* monoclinic hafnium dioxide, Lu replacing Hf neighboring Ta replacing Hf, charge -1, spin 1/2, about C1 symmetry, nucleus: Lu with 7 O at 2.15 to 2.35 Å, part of the defect, 3.3 Å from the atom with the most spin: r2SCAN on HSE06 geometries spin-up minus spin-down electron count in the atom's Voronoi cell 0.001 electrons
* diamond cubic Si in Fd-3m, Se on Si's site next to Zn on Si's site, charge +1, spin 1/2, about Cs symmetry, nucleus: Si with 4 Si at 2.35 to 2.36 Å, 3.8 Å from the atom with the most spin, mean of 2 alike, the higher in isotropic coupling's size of 2 such: DD-PBE0 on HSE06 geometries (remark: probably depends on the cell's size) spin-up minus spin-down electron count in the atom's Voronoi cell 0.018 electrons
* ordered Hf$_{0.5}$Zr$_{0.5}$O$_{2}$ in Pc, Al replacing Hf neighboring W replacing Hf, polar orthorhombic phase, Hf and Zr in alternate (001) planes, charge 0, spin 1/2, about C1 symmetry, nucleus: Zr with 7 O at 2.06 to 2.27 Å, 3.39 Å from the atom with the most spin: DD-PBE0 on HSE06 geometries spin-up minus spin-down electron count in the atom's Voronoi cell 0.007 electrons
* zinc blende Si$_{0.5}$Ge$_{0.5}$, Mn replacing Si, an ordered alloy, charge +1, spin 1, about Td symmetry, nucleus: Si with 4 Ge at 2.40 Å, 6.8 Å from the atom with the most spin, mean of 12 alike: r2SCAN on HSE06 geometries (remark: may be spin-contaminated) spin-up minus spin-down electron count in the atom's Voronoi cell -0.002 electrons
* wurtzite aluminium nitride, Ge replacing Al neighboring S replacing N, charge -1, spin 1/2, about Cs symmetry, nucleus: Al with 4 N at 1.86 to 1.91 Å, 4.79 Å from the atom with the most spin, mean of 3 alike: PBEsol on HSE06 geometries spin-up minus spin-down electron count in the atom's Voronoi cell 0.006 electrons
* rutile stannic oxide, F replacing O neighboring Zn replacing Sn, charge 0, spin 1/2, about Cs symmetry, nucleus: Sn with 6 O at 1.99 to 2.16 Å, 2.16 Å from the atom with the most spin: PBEsol on HSE06 geometries spin-up minus spin-down electron count in the atom's Voronoi cell -0.006 electrons
* 4H-SiC in P63mc, Al on Si's site next to Al on Si's site, 4H polytype, charge 0, spin 1, on the quasi-cubic site of Si and the quasi-cubic site of Si, about Cs symmetry, nucleus: C with 3 Si at 1.85 to 1.86 Å and 1 Al at 2.00 Å, 3.15 Å from the atom with the most spin, mean of 2 alike: r2SCAN on HSE06 geometries (remark: the ground state is unsure; probably depends on the cell's size) spin-up minus spin-down electron count in the atom's Voronoi cell 0.125 electrons
* hexagonal lanthanum(III) oxide in P$\bar{3}$m1, Zn replacing La, charge +1, spin 1, about Cs symmetry, nucleus: La with 7 O at 2.30 to 2.70 Å, 2.7 Å from the atom with the most spin, mean of 2 alike: DD-PBE0 on HSE06 geometries (remark: a lower, rearranged state exists) spin-up minus spin-down electron count in the atom's Voronoi cell 0.011 electrons
* beta-Ga2O3 in C2/m, Au on Ga's site, charge -1, spin 1/2, on the Ga site with 6 O at a mean 2.00 Å, about C1 symmetry, nucleus: Au with 5 O at 2.09 to 2.42 Å, part of the defect and with the most spin: HSE06 hybrid DFT spin-up minus spin-down electron count in the atom's Voronoi cell 0.584 electrons, PAW-sphere s spin population of the atom -0.014 electrons, local p-channel spin population (PAW-sphere projection) -0.006 electrons, integrated d spin density inside the atomic PAW sphere 0.602 electrons
* monoclinic zirconium oxide, Ca replacing Zr neighboring a missing O atom, charge -1, spin 1/2, on the O site with 3 Zr at a mean 2.09 Å, about C1 symmetry, nucleus: Zr with 6 O at 2.05 to 2.27 Å, 3.48 Å from the atom with the most spin: HSE06 hybrid DFT spin-up minus spin-down electron count in the atom's Voronoi cell 0.245 electrons, PAW-sphere s spin population of the atom 0.019 electrons, local p-channel spin population (PAW-sphere projection) 0.006 electrons, integrated d spin density inside the atomic PAW sphere 0.102 electrons, f component of the site's PAW-sphere spin magnetisation 0.001 electrons
* HfSiO$_{4}$ (hafnium orthosilicate) in I4$_{1}$/amd, F replacing O neighboring N replacing O, charge +1, spin 1/2, about Cs symmetry, nucleus: F with 1 Si at 1.66 Å and 2 Hf at 2.31 to 2.61 Å, part of the defect, 2.58 Å from the atom with the most spin: r2SCAN on HSE06 geometries spin-up minus spin-down electron count in the atom's Voronoi cell -0.001 electrons
* cubic indium(III) phosphide in F$\bar{4}$3m, N replacing P neighboring O replacing P, charge 0, spin 1/2, about Cs symmetry, nucleus: In with 1 N at 2.25 Å and 2 P at 2.63 Å, with the most spin: DD-PBE0 on HSE06 geometries spin-up minus spin-down electron count in the atom's Voronoi cell 0.292 electrons
* zinc-blende GaAs in F-43m, Si on Ga's site next to a vacancy of Ga, charge 0, spin 1, about C1 symmetry, nucleus: Si with 4 As at 2.36 to 2.40 Å, part of the defect, 6.11 Å from the atom with the most spin: PBEsol on HSE06 geometries (remark: the ground state is unsure) spin-up minus spin-down electron count in the atom's Voronoi cell 0.011 electrons
* zinc-blende GaP in F-43m, Zr on Ga's site, charge -1, spin 1, about Td symmetry, nucleus: Ga with 4 P at 2.36 Å, 6.69 Å from the atom with the most spin, mean of 12 alike: DD-PBE0 on HSE06 geometries (remark: a mean over unlike nuclei or directions) spin-up minus spin-down electron count in the atom's Voronoi cell 0.002 electrons
* C-type yttrium(III) oxide, Si replacing Y neighboring Si replacing Y, charge +1, spin 1/2, on the Y site with 6 O at a mean 2.28 Å and the Y site with 6 O at a mean 2.28 Å, about C1 symmetry, nucleus: Si with 4 O at 1.66 to 1.69 Å, part of the defect, 3.78 Å from the atom with the most spin: DD-PBE0 on HSE06 geometries (remark: this charge is never the stable one) spin-up minus spin-down electron count in the atom's Voronoi cell 0.005 electrons
* α-Al2O3 in R-3c, Ga on Al's site next to a vacancy of O, charge -1, spin 1/2, about C1 symmetry, nucleus: Al with 5 O at 1.79 to 2.09 Å, 2.51 Å from the atom with the most spin: HSE06 hybrid DFT spin-up minus spin-down electron count in the atom's Voronoi cell 0.137 electrons, PAW-sphere s spin population of the atom 0.031 electrons, local p-channel spin population (PAW-sphere projection) 0.034 electrons, integrated d spin density inside the atomic PAW sphere 0.012 electrons
* alpha-germanium, substitutional Sb neighboring a lattice vacancy, at the measured lattice, charge -2, spin 1/2, about Cs symmetry, nucleus: Ge with 4 Ge at 2.45 to 2.46 Å, 4.3 Å from the atom with the most spin, mean of 2 alike: PBEsol on HSE06 geometries (remark: probably depends on the cell's size) spin-up minus spin-down electron count in the atom's Voronoi cell 0.015 electrons
* BN (boron nitride) in F$\bar{4}$3m, C replacing B neighboring a missing B atom, charge +1, spin 3/2, about Cs symmetry, nucleus: B with 4 N at 1.53 to 1.57 Å, 3.08 Å from the atom with the most spin, mean of 2 alike: r2SCAN on HSE06 geometries spin-up minus spin-down electron count in the atom's Voronoi cell -0.008 electrons
* β-trisilicon tetranitride, Bi replacing Si, charge 0, spin 1/2, about Cs symmetry, nucleus: Si with 4 N at 1.69 to 1.76 Å, 1.69 Å from the atom with the most spin, mean of 2 alike: DD-PBE0 on HSE06 geometries (remark: this charge is never the stable one) spin-up minus spin-down electron count in the atom's Voronoi cell 0.003 electrons
* quartz (silicon dioxide) in P3$_{2}$21, Pb replacing Si, charge -1, spin 1/2, about C1 symmetry, nucleus: Pb with 4 O at 2.10 to 2.18 Å, part of the defect and with the most spin: r2SCAN on HSE06 geometries spin-up minus spin-down electron count in the atom's Voronoi cell 0.319 electrons
* InGaZnO$_{4}$ (indium gallium zinc oxide) in P2/m, Li replacing Zn neighboring Zn on the Ga site, Ga and Zn ordered in rows, charge +1, spin 3/2, about C1 symmetry, nucleus: Zn with 5 O at 1.94 to 2.20 Å, part of the defect, 5.18 Å from the atom with the most spin: PBEsol on HSE06 geometries spin-up minus spin-down electron count in the atom's Voronoi cell 0.042 electrons